DFT results

We ran r2SCAN+D3(BJ)-ATM on MgIrRhAl (F4̄3m, no. 216) and found that its density of electronic states g(E) within roughly 0.4 eV on either side of the Fermi level is 0.285 states/eV per atom.